- ordered Fe<sub>3</sub>Sn<sub>0.5</sub>Si<sub>0.5</sub> [#123], spin-restricted: r²SCAN-L electronic density of states near the Fermi level (within about 0.2 eV) 2.003 states/eV per atom, energy relative to the ferromagnetically initialized state 453.0 meV per Fe atom
- CuZnGaO<sub>3</sub> [#156]: r²SCAN+D3(BJ) electronic density of states near the Fermi level (within about 0.2 eV) 0.758 states/eV per atom